Simulation summary

Q: What does PET-OMat-S (machine-learned potential) give for Sc<sub>3</sub>CuAu (space group P2/m, monoclinic)?
A: The G<sub>H</sub> is 28.54 GPa, the polycrystalline Young's modulus (Hill) is 76.19 GPa, the Poisson's ratio (Hill) is 0.335, the isotropic aggregate V<sub>P</sub> is 4.300 km s⁻¹, the isotropic aggregate V<sub>S</sub> is 2.143 km s⁻¹ and the Debye temperature Θ<sub>D</sub> from the average sound velocity is 258.9 K.

Task: estimate the PET-MAD-S 1.6 (machine-learned potential) result for Mg3Pd4Al2 (space group P-3m1).
Answer: G<sub>H</sub> 41.91 GPa, polycrystalline Young's modulus (Hill) 111.3 GPa, C11 187.1 GPa, C12 89.82 GPa, C13 55.86 GPa and C33 191.4 GPa

Q: What does MACE-MPA-0 (machine-learned potential) give for trigonal PtRuCu2Al6 (space group P3m1)?
A: The G<sub>H</sub> is 68.34 GPa, the polycrystalline Young's modulus (Hill) is 174.5 GPa, the C11 is 206.5 GPa, the C12 is 80.92 GPa, the C13 is 79.38 GPa and the C33 is 294.1 GPa.

Task: estimate the PET-OMat-S (machine-learned potential) result for ordered CdGe<sub>0.5</sub>Si<sub>0.5</sub>N<sub>2</sub> (space group I-42m, tetragonal).
Answer: G<sub>H</sub> 74.00 GPa, polycrystalline Young's modulus (Hill) 191.2 GPa, C11 201.4 GPa, C12 131.3 GPa, C13 112.7 GPa and C33 270.2 GPa

Task: estimate the PET-OMat-S (machine-learned potential) result for ordered Zr<sub>0.5</sub>Ti<sub>1.5</sub>B (space group P-1, triclinic).
Answer: G<sub>H</sub> 77.91 GPa, polycrystalline Young's modulus (Hill) 196.0 GPa, highest Γ-point phonon frequency of the simulation cell 730.6 cm⁻¹, configurational energy (Cm ordering taken as zero) -28.67 meV/atom, Poisson's ratio (Hill) 0.258 and isotropic aggregate V<sub>P</sub> 6.870 km s⁻¹

Task: estimate the PBEsol result for Ga<sub>7</sub>PAs<sub>4</sub>Sb<sub>2</sub> (space group R3m, rhombohedral) (using the In<sub>7</sub>PAs<sub>4</sub>Sb<sub>2</sub> cell parameters).
Answer: G<sub>H</sub> 25.81 GPa, polycrystalline Young's modulus (Hill) 53.19 GPa, C11 54.12 GPa, C12 3.90 GPa, C13 -0.68 GPa and C33 56.68 GPa

Q: What does SevenNet-0 (machine-learned potential) give for MgYNO (space group Pca2<sub>1</sub>, orthorhombic)?
A: The G<sub>H</sub> is 58.22 GPa, the polycrystalline Young's modulus (Hill) is 148.1 GPa, the Poisson's ratio (Hill) is 0.272, the isotropic aggregate V<sub>P</sub> is 6.446 km s⁻¹, the isotropic aggregate V<sub>S</sub> is 3.608 km s⁻¹ and the Debye temperature Θ<sub>D</sub> from the average sound velocity is 504.7 K.

Task: estimate the SevenNet-0 (machine-learned potential) result for K<sub>2</sub>CaTa<sub>2</sub>O<sub>7</sub> (space group I4/mmm, tetragonal).
Answer: G<sub>H</sub> 52.40 GPa, polycrystalline Young's modulus (Hill) 132.7 GPa, C11 272.9 GPa, C12 47.66 GPa, C13 42.32 GPa and C33 113.4 GPa

Task: estimate the PET-OMAD-S (machine-learned potential) result for Au<sub>2</sub>CuIn (space group I-4m2, tetragonal).
Answer: G<sub>H</sub> 20.39 GPa, polycrystalline Young's modulus (Hill) 58.02 GPa, relative energy E<sub>rel</sub> (reference: Pmmn structure) 6.68 meV/atom, Poisson's ratio (Hill) 0.422, isotropic aggregate V<sub>P</sub> 3.248 km s⁻¹ and isotropic aggregate V<sub>S</sub> 1.191 km s⁻¹

Q: What does r2SCAN give for Ga<sub>3</sub>BAs<sub>4</sub> (space group Cm, monoclinic)?
A: The G<sub>H</sub> is 57.11 GPa, the polycrystalline Young's modulus (Hill) is 139.3 GPa, the Poisson's ratio (Hill) is 0.220, the Vickers hardness (empirical model) is 8.624 GPa and the isotropic aggregate V<sub>P</sub> is 5.471 km s⁻¹.

Task: estimate the r2SCAN result for MgHg4S3Se2 (space group R3m).
Answer: G<sub>H</sub> 14.94 GPa, polycrystalline Young's modulus (Hill) 41.06 GPa, C11 79.18 GPa, C12 43.90 GPa, C13 39.51 GPa and C33 86.69 GPa

Q: What does PET-OMat-S (machine-learned potential) give for Ag2CdGeS3Se (space group Cm)?
A: The G<sub>H</sub> is 16.09 GPa, the polycrystalline Young's modulus (Hill) is 43.68 GPa, the Poisson's ratio (Hill) is 0.357, the isotropic aggregate V<sub>P</sub> is 3.851 km s⁻¹, the isotropic aggregate V<sub>S</sub> is 1.815 km s⁻¹ and the Debye temperature Θ<sub>D</sub> from the average sound velocity is 209.4 K.

Task: estimate the PET-MAD-S 1.6 (machine-learned potential) result for IrPd<sub>4</sub>Zn<sub>5</sub> (space group P4/mmm, tetragonal).
Answer: G<sub>H</sub> 44.03 GPa, polycrystalline Young's modulus (Hill) 120.0 GPa, C11 164.9 GPa, C12 144.6 GPa, C13 128.0 GPa and C33 177.3 GPa

Q: What does PET-OMat-S (machine-learned potential) give for Pd2Au2In3Sn (space group Pmm2)?
A: The G<sub>H</sub> is 16.41 GPa, the polycrystalline Young's modulus (Hill) is 46.12 GPa, the Poisson's ratio (Hill) is 0.405, the isotropic aggregate V<sub>P</sub> is 3.081 km s⁻¹, the isotropic aggregate V<sub>S</sub> is 1.232 km s⁻¹ and the Debye temperature Θ<sub>D</sub> from the average sound velocity is 151.7 K.

Task: estimate the PET-OMat-S (machine-learned potential) result for V3GaC (space group Pm-3m) (on the lattice of Ti3GaC).
Answer: G<sub>H</sub> 24.06 GPa, polycrystalline Young's modulus (Hill) 67.80 GPa, C11 184.7 GPa, C12 93.78 GPa, C44 15.26 GPa and Poisson's ratio (Hill) 0.409

Task: estimate the MACE-MPA-0 (machine-learned potential) result for SnPbGe<sub>2</sub> (space group Pmc2<sub>1</sub>, orthorhombic).
Answer: G<sub>H</sub> 17.27 GPa, polycrystalline Young's modulus (Hill) 45.11 GPa, Poisson's ratio (Hill) 0.306, isotropic aggregate V<sub>P</sub> 3.093 km s⁻¹, isotropic aggregate V<sub>S</sub> 1.634 km s⁻¹ and Debye temperature Θ<sub>D</sub> from the average sound velocity 174.5 K

Q: What does r2SCAN give for Mn<sub>5</sub>C<sub>3</sub> (space group I4/mcm, tetragonal) (using the Mn<sub>5</sub>B<sub>3</sub> cell parameters) (remark: doubtful: a control may not isolate what it is meant to, or may not be quite as described)?
A: The G<sub>H</sub> is 84.72 GPa, the polycrystalline Young's modulus (Hill) is 219.9 GPa, the C11 is 320.8 GPa, the C12 is 78.44 GPa, the C13 is 134.9 GPa and the C33 is 295.8 GPa.

Task: estimate the SevenNet-l3i5 (machine-learned potential) result for Sc<sub>2</sub>FeAl<sub>4</sub>Si<sub>2</sub> (space group I4/mmm, tetragonal).
Answer: G<sub>H</sub> 42.83 GPa, polycrystalline Young's modulus (Hill) 112.5 GPa, C11 156.4 GPa, C12 66.31 GPa, C13 70.35 GPa and C33 182.2 GPa

Q: What does PET-OMat-S+D3(BJ) (machine-learned potential) give for ordered Rb<sub>1.5</sub>KLi<sub>0.5</sub>As (space group R-3m, rhombohedral)?
A: The G<sub>H</sub> is 8.52 GPa, the polycrystalline Young's modulus (Hill) is 21.66 GPa, the C11 is 32.98 GPa, the C12 is 11.39 GPa, the C13 is 3.78 GPa and the C33 is 37.80 GPa.

Task: estimate the SevenNet-l3i5 (machine-learned potential) result for MnRuPt<sub>6</sub> (space group Fm-3m, cubic).
Answer: G<sub>H</sub> 75.17 GPa, polycrystalline Young's modulus (Hill) 204.7 GPa, highest Γ-point phonon frequency of the simulation cell 212.6 cm⁻¹, Poisson's ratio (Hill) 0.361, isotropic aggregate V<sub>P</sub> 4.369 km s⁻¹ and isotropic aggregate V<sub>S</sub> 2.035 km s⁻¹

Task: estimate the PET-OMat-S (machine-learned potential) result for Ca<sub>4</sub>NiPd<sub>3</sub>Zn<sub>2</sub> (space group C2, monoclinic).
Answer: G<sub>H</sub> 24.88 GPa, polycrystalline Young's modulus (Hill) 65.32 GPa, Poisson's ratio (Hill) 0.312, isotropic aggregate V<sub>P</sub> 4.175 km s⁻¹, isotropic aggregate V<sub>S</sub> 2.181 km s⁻¹ and Debye temperature Θ<sub>D</sub> from the average sound velocity 262.3 K

Q: What does MACE-MPA-0 (machine-learned potential) give for Rb<sub>2</sub>Ga<sub>2</sub>As<sub>2</sub>O (space group C2/m, monoclinic)?
A: The G<sub>H</sub> is 17.24 GPa, the polycrystalline Young's modulus (Hill) is 42.97 GPa, the Poisson's ratio (Hill) is 0.246, the isotropic aggregate V<sub>P</sub> is 3.384 km s⁻¹, the isotropic aggregate V<sub>S</sub> is 1.963 km s⁻¹ and the Debye temperature Θ<sub>D</sub> from the average sound velocity is 221.1 K.

Task: estimate the PET-OMAD-S+D3(BJ) (machine-learned potential) result for SbAsTe<sub>3</sub> (space group C2/m, monoclinic).
Answer: G<sub>H</sub> 20.87 GPa, polycrystalline Young's modulus (Hill) 55.08 GPa and Poisson's ratio (Hill) 0.320

Task: estimate the SevenNet-l3i5 (machine-learned potential) result for CoNi2Ge (space group P4/mmm).
Answer: G<sub>H</sub> 73.63 GPa, polycrystalline Young's modulus (Hill) 196.0 GPa, C11 246.1 GPa, C12 166.8 GPa, C13 163.2 GPa and C33 259.6 GPa

Q: What does r2SCAN give for AgIn<sub>3</sub>P<sub>2</sub>Te<sub>2</sub> (space group P-4m2, tetragonal)?
A: The G<sub>H</sub> is 20.95 GPa, the polycrystalline Young's modulus (Hill) is 55.53 GPa, the C11 is 89.61 GPa, the C12 is 26.44 GPa and the C13 is 42.98 GPa.

Q: What does PET-MAD-S 1.6 (machine-learned potential) give for PbHg<sub>2</sub>SnS<sub>4</sub> (space group Pmmm, orthorhombic)?
A: The G<sub>H</sub> is 23.21 GPa, the polycrystalline Young's modulus (Hill) is 61.92 GPa, the Poisson's ratio (Hill) is 0.334, the isotropic aggregate V<sub>P</sub> is 3.495 km s⁻¹, the isotropic aggregate V<sub>S</sub> is 1.746 km s⁻¹ and the Debye temperature Θ<sub>D</sub> from the average sound velocity is 204.1 K.

Task: estimate the SevenNet-l3i5 (machine-learned potential) result for La<sub>4</sub>InSbSe<sub>2</sub> (space group P2/m, monoclinic).
Answer: G<sub>H</sub> 23.72 GPa, polycrystalline Young's modulus (Hill) 62.16 GPa, Poisson's ratio (Hill) 0.310, isotropic aggregate V<sub>P</sub> 3.741 km s⁻¹, isotropic aggregate V<sub>S</sub> 1.961 km s⁻¹ and Debye temperature Θ<sub>D</sub> from the average sound velocity 205.7 K

Task: estimate the r2SCAN result for Li<sub>2</sub>ZnSiS<sub>4</sub> (space group I-4, tetragonal).
Answer: G<sub>H</sub> 23.45 GPa, polycrystalline Young's modulus (Hill) 60.55 GPa, C11 71.65 GPa, C12 29.08 GPa and C13 42.17 GPa

Q: What does MACE-MPA-0 (machine-learned potential) give for LuRhIn5 (space group P4/mmm)?
A: The G<sub>H</sub> is 33.83 GPa, the polycrystalline Young's modulus (Hill) is 87.54 GPa, the C11 is 118.1 GPa, the C12 is 40.26 GPa, the C13 is 52.96 GPa and the C33 is 108.1 GPa.

Q: What does SevenNet-0 (machine-learned potential) give for Zn<sub>3</sub>InGaSe<sub>6</sub> (space group R3, rhombohedral)?
A: The G<sub>H</sub> is 17.11 GPa, the polycrystalline Young's modulus (Hill) is 44.13 GPa, the C11 is 58.17 GPa, the C12 is 26.43 GPa, the C13 is 19.20 GPa and the C33 is 68.97 GPa.

Q: What does PBEsol give for Li<sub>3</sub>NbS<sub>3</sub>Se (space group R3m, rhombohedral)?
A: The G<sub>H</sub> is 6.15 GPa, the polycrystalline Young's modulus (Hill) is 15.60 GPa, the C11 is 19.66 GPa, the C12 is 5.31 GPa and the C13 is 8.90 GPa.

Q: What does SevenNet-l3i5 (machine-learned potential) give for CoIrSi (space group P6<sub>3</sub>/mmc, hexagonal)?
A: The G<sub>H</sub> is 70.20 GPa, the polycrystalline Young's modulus (Hill) is 194.4 GPa, the C11 is 349.0 GPa, the C12 is 256.9 GPa, the C13 is 214.6 GPa and the C33 is 457.7 GPa.